Within r2SCAN, Fr2TaCl6(1 1 1) surface (Fm-3m, #225) (thickness t = 12.0 Å) is found to have a D(E) averaged from about 0.2 eV below to about 0.2 eV above E_F of 1.391 states/eV per atom.

Within optPBE-vdW, the (100) surface of orthorhombic LuFeO3 (Pnma) (11.0 Å film) is found to have a D(E) averaged from about 0.2 eV below to about 0.2 eV above E_F of 0.541 states/eV per atom, a spin polarization around the Fermi energy of -50.05 % and a max. atomic spin moment m_s of 3.349 μ_B.

V_Pt^0 (8-fold site) in LaPt4Ni (P-31m, #162) (36 atoms per supercell) was studied in r2SCAN-L, where its D(E) averaged from about 0.4 eV below to about 0.4 eV above E_F equals 0.772 states/eV per atom.

PdAuIn2(10-10) surface (P-3m1, #164) (thickness t = 7.3 Å) was studied in HSE06 (remark: doubtful: it includes the strain energy of another functional's geometry), where its E_surf equals 0.71 J/m².

CaAu3Zn3(11-20) surface (P63/m, #176) (thickness t = 8.3 Å) was studied in LDA (remark: doubtful), where its D(E) averaged from about 0.2 eV below to about 0.2 eV above E_F equals 0.321 states/eV per atom.

Within vdW-DF2, Fe substituting for Cu in Cu2HgSnTe4 (I-42m) (1 in 8) (remark: doubtful: the moment doesn't fit the electron count, so bands are partly filled on this k-mesh) is found to have a net spin magnetic moment per cell of 3.176 μ_B and a max. atomic spin moment m_s of 2.747 μ_B.

Within HISS+SOC, Ti_Pt in Pt2B (P63/mmc, #194) (1 in every 16 substituted) is found to have a D(E) averaged from about 0.4 eV below to about 0.4 eV above E_F of 0.301 states/eV per atom.

Mg substituting for In in InGa3P4 (Amm2) (1 in 4) was studied in HSE06, where its calculated largest eigenvalue gap in the neighborhood of the Fermi level equals 1.790 eV and its calculated gap between the highest occupied and lowest unoccupied levels equals 0.000 eV.

Cr3Au5 (Cmmm, #65) was studied in r2SCAN (remark: not the ground state), where its mass per unit volume equals 13.88 g/cm^3, its average nearest-neighbor distance ⟨d_NN⟩ equals 2.783 Å, its a equals 7.405 Å, its lattice parameter b equals 8.499 Å, its c equals 4.337 Å and its average distance d_avg from Au to the 12 nearest atoms equals 2.908 Å.

MgSc2In (C2/m, #12) was studied in r2SCAN, where its elastic-constant Debye temperature T_D equals 367.2 K.

Within PBEsol+D3(BJ), Ga2AlN2P(1 0 0) surface (Imm2, #44) (thickness t = 5.1 Å) is found to have a CBM depth below vacuum of 4.18 eV.

Within PBEsol, Sc_Zr^0 (next to 5 Mg, 1 Sc and 6 Zr) in Mg3ScZr2 (C2/m, #12) (36-atom cell, chemical potentials of the pure elements) is found to have a formation enthalpy of -0.05 eV.

Sn substituting for Si in Y4SiAsS2 (P2/m) (1 in 4) was studied in r2SCAN, where its a equals 6.998 Å, its lattice parameter b equals 4.058 Å, its c equals 7.037 Å, its average distance from the dopant site to its 6 nearest neighbors equals 2.938 Å and its lattice volume change on a per-atom basis equals 1.272 %.

Pb_Al (next to 2 N) in Al3NP2 (Imm2, #44) (1 in every 27 substituted) was studied in HSE06, where its calculated largest eigenvalue gap in the neighborhood of the Fermi level equals 0.916 eV and its calculated gap between the highest occupied and lowest unoccupied levels equals 0.000 eV.

Mg_K in cubic KTaO3 (1 in every 8 substituted) was studied in r2SCAN+D3(BJ)-ATM (remark: doubtful: the cell's symmetry or starting geometry may have kept it from a lower structure), where its substitution energy equals 1.76 eV.

Within r2SCAN, Au7Cd3 (C2/m, #12) is found to have an average volume per atom of 18.2 Å³/atom.

Within PBEsol, La_Ni^0 (site 3 of 3) in La2Ni4GaSi3 (P-4m2, #115) (30-atom cell, chemical potentials of the pure elements) is found to have a formation enthalpy of 2.78 eV.

Within r2SCAN+D3(BJ), V_Te^0 (site 2 of 3) in TiPtSTe3 (P3m1, #156) (24 atoms per supercell) is found to have an average outward relaxation of the first-neighbor shell around the defect of 0.086 Å and a maximum atomic displacement in the host lattice of 0.095 Å.

A thin film exposing the (010) face of Mg3Ga2Al (t_film ≈ 7 Å, surface ∥ parent {001}_tet, Ag replacing the outermost Mg) was studied in PBEsol, where its average nearest-neighbor distance ⟨d_NN⟩ equals 2.756 Å, its geometric thickness (center to center of the outermost atoms) equals 4.251 Å and its first-neighbor distance from a substitutional site to the film's host atoms equals 2.697 Å.

The (100) surface of Cd4HgTe5 (I-4m2) (6.9 Å film) was studied in PBEsol, where its E_surf equals 0.27 J/m².

Ti4Ga5Sn(1 1 0) surface (P4/m, #83) (thickness t = 13.4 Å) was studied in r2SCAN, where its vacuum work function equals 3.64 eV.

Y2Nb2C3 (P-1, #2) was studied in HISS, where its D(E) averaged from about 0.4 eV below to about 0.4 eV above E_F equals 0.304 states/eV per atom.

V_Si^0 (4-fold site) in YNi3Si3 (I4/mmm, #139) (28 atoms per supercell) was studied in r2SCAN, where its D(E) averaged from about 0.4 eV below to about 0.4 eV above E_F equals 0.447 states/eV per atom.

Within r2SCAN, SrMnGe(1 0 0) surface (P4/nmm, #129) (thickness t = 7.9 Å) (remark: doubtful) is found to have a vacuum work function of 2.86 eV.

CoNi2Al2(0 0 1) surface (I4/mmm, #139) (thickness t = 14.4 Å) was studied in r2SCAN+rVV10, where its D(E) averaged from about 0.2 eV below to about 0.2 eV above E_F equals 0.590 states/eV per atom.

MgIn2P2 (P63/mmc, #194) was studied in HSE06 (remark: doubtful: it includes the strain energy of another functional's geometry), where its formation energy from the elements equals -0.37 eV/atom.

ordered MgTe0.75S0.25 (Amm2, #38) was studied in HSE06, where its average distance d_avg from S to the 4 nearest atoms equals 2.522 Å.

Nb2IrCo3(10-10) surface (P63/mmc, #194) (thickness t = 12.3 Å) was studied in HSE12s (remark: doubtful: the cells may be in different spin or electronic states, so their differences needn't come from the stated change), where its vacuum work function equals 4.06 eV.

Within r2SCAN, Hf3CuC(1 1 0) surface (Cmcm, #63) (thickness t = 12.6 Å) is found to have a vacuum work function of 3.17 eV.

CaMgGe (Pnma, #62) was studied in HSEsol+SOC, where its calculated bandgap energy equals 0.23 eV.

Within r2SCAN, Ba2TaAs3 (Cmcm) is found to have a D(E) averaged from about 0.4 eV below to about 0.4 eV above E_F of 0.244 states/eV per atom.

Within r2SCAN+D3(BJ)-ATM, BaSrCdAs2 (Cmc21) is found to have a m_h* (harmonic average over directions) of 0.292 m_e.